{"formula": "MFM capacitor at 0 V (ferroelectric: Pca21 Hf0.5Zr0.5O2 (111), both electrodes: Ir (111))", "case": "6 cation planes thick, ordered alloy, fcc Ir strained to fit the film, abrupt single-domain model, polarization counted from cubic fluorite, with 1/2 O removed for each outermost cation at its top interface, polarized toward the top interface", "xc": "LDA on r²SCAN+rVV10 geometries", "remark": "not checked against measurements", "Ez in the film (+z along the out-of-plane polarization) [MV/cm]": -0.6}
{"formula": "SiH3SiHSiH3–H bond-breaking step Si3H8* → SiH3SiHSiH3* + H* on Si-terminated NbSi2(10-12) with 7.8 CH3 nm⁻² preadsorbed", "case": "1.53 nm² of surface per periodic cell", "xc": "rev-vdW-DF2", "remark": "not checked against measurements; the surface itself rearranges; it may split as it lands; the layer rearranges into a higher form than its reference, and a lower one may exist; an adsorbed state may be short-lived; may include a further rebuilding of the surface", "ΔE of reaction with adsorbates at infinite separation [eV]": 0.50}
{"formula": "α-quartz SiO2(0001) with 9.7 geminal silanols per nm² after substituting Cl for 6.3 OH per nm²", "case": "one impact of a neutral 25 eV Ar atom, θ = 0°, aim point 0.1 Å from the topmost Si atom, impact parameters 1.97 Å to Cl at 2.7 Å above the top and 1.32 Å to H at 1.7 Å above the top, T = 0 K", "xc": "r²SCAN molecular dynamics", "remark": "one trajectory, not a mean", "maximum depth d_max of Ar below the topmost host atom (negative above it) [Å]": -0.56, "smallest projectile–Cl internuclear distance during the collision [Å]": 1.81, "smallest projectile–H internuclear distance during the collision [Å]": 2.03, "smallest projectile–O internuclear distance during the collision [Å]": 2.16, "smallest projectile–Si internuclear distance during the collision [Å]": 2.00}
{"formula": "(0001) surface of α-Al2O3, hydroxylated with 15.3 bridging OH per nm²", "case": "reaction O-AlMe(OiPr)* + O → O-Al(OiPr)(CH2)* + OH (hydrogen abstraction by a radical; following O-H* + AlMe2(OiPr) → O-AlMe(OiPr)* + CH4; the grafted Al is bonded to one O and one OH of the surface), calculated in a cell of 1.37 square nanometers", "xc": "r²SCAN+rVV10", "E_HOMO (slab, vs. vacuum, before reaction) [eV]": -5.76, "slab LUMO energy relative to vacuum before the reaction step [eV]": -0.89, "highest occupied orbital energy E_HOMO of the reacted slab (vacuum level at zero, any gaseous product desorbed) [eV]": -5.19, "energy of the slab's lowest unoccupied state relative to the vacuum level after reaction and removal of any gas-phase product [eV]": -2.15}
{"formula": "vacancy on the Si site near the interface of the HfO2/SiO2 layers on Si(110)", "case": "6.5 Å into the Si from interface 4, the lower (110) face of Si against SiO2, at a site bonded to 4 Si", "xc": "HISS", "remark": "one site in one model; shallow levels aren't counted; a nearby site is lower; a lower state of another sort isn't counted", "charge state of lowest formation energy with EF at the silicon valence band edge [e]": 1, "stable charge state at the Si CBM [e]": -2}
{"formula": "W substituting for Al at the coincidence interface of NiAl(110) with Ru(0001)", "case": "one solute atom per 0.93 nm², matched at 8:15 surface cells, rotated by 30°, Ru strained by -0.2% and -2.2%", "xc": "RPBE", "remark": "not checked against measurements; an idealized interface, with no sites tried inside the Ru", "segregation energy at the most stable site, relative to a substitutional site in bulk NiAl (negative = favorable segregation) [eV]": -0.64}
{"formula": "gas-phase ion-pair formation e⁻ + Co(CO)(NO)(thf) → Co(CO)(thf)⁺ + NO⁻ + e⁻", "case": "thf: tetrahydrofuran", "xc": "r²SCAN-D4//ωB97X-D3(BJ)", "remark": "not checked against measurements", "Eth (thermochemical, 0 K) [eV]": 8.03}
{"formula": "bulkward diffusion of O at C54-phase TiSi2(131) (Si/Ti termination)", "case": "axes a < b < c, the most weakly bound atom of an adsorbed layer of 9.5 O atoms/nm² (7 per cell), with the others left on the surface, from its most stable site on the surface to that up to 2.15 Å deep", "xc": "rev-vdW-DF2", "remark": "not checked against measurements", "effective barrier for the overall process, ZPE not included [eV]": 1.01, "ZPE-corrected barrier minus uncorrected barrier [eV]": -0.02, "attempt frequency at 300 °C [s⁻¹]": 6e+12}
{"formula": "silyl-transfer reaction Al(CH3)3 + Si2Cl6 → Al(SiCl3)(CH3)2 + SiCl3CH3 in the gas phase", "xc": "PW6B95-D3(BJ)//ωB97X-D3(BJ)", "remark": "not checked against measurements", "activation enthalpy ΔH‡ at 298 K for the singlet pathway from isolated reactants [kJ/mol]": 73.6}
{"formula": "amorphous indium zinc oxide with an atomic In:Zn ratio of 5:1", "case": "Zn atom (bonded to 3 O; to 4 O without the defect; 2.30 Å from the defect) at interstitial H (charge -1; as a hydroxyl; nearest metals Zn at 2.3 Å, Zn at 2.6 Å, In at 2.7 Å, In at 2.7 Å and In at 3.0 Å)", "xc": "LAK on r²SCAN geometries", "remark": "such values missed their lab check; a learned potential made the glass; it may ionize in a larger cell; metals trap two of the electrons, and in HSE06 such forms are almost never as stable as charge +1; includes a lasting rearrangement of the glass", "QCC C_Q for Zn-67 [MHz]": 23.1}
{"formula": "amorphous gallium zinc oxide with an atomic Ga:Zn ratio of 2:1", "case": "O atom (bonded to 3 Ga; 2.82 Å from the defect) at an O vacancy with one H 3.6 Å away (charge -1; as H on metal; the missing O was bonded to 2 Ga and 1 Zn; the metals nearest to the vacant site are Ga at 1.5 Å, Ga at 1.6 Å, Zn at 2.1 Å, Ga at 3.2 Å and Ga at 3.2 Å)", "xc": "HSE06 on r²SCAN geometries", "remark": "such values missed their lab check; a learned potential made the glass; metals trap two of the electrons; includes a lasting rearrangement of the glass", "C_Q(¹⁷O) [MHz]": 6.44}
{"formula": "supported Au_4 cluster on bare RuO2(110)", "case": "most stable cluster geometry obtained, surface reaction not included", "xc": "r²SCAN+rVV10", "remark": "this method missed its lab check; the slab's magnetism may be an artefact", "binding energy per atom relative to isolated adatoms (positive = bound) [eV]": 1.02, "dissociation energy for loss of one atom as an isolated adatom [eV]": 1.36, "formation energy per atom with respect to bulk metal [eV]": 0.92, "cluster binding energy per atom with respect to atoms in vacuum (> 0 if bound) [eV]": 2.90, "dissociation energy into adsorbed 2-atom and 2-atom clusters [eV]": 0.63}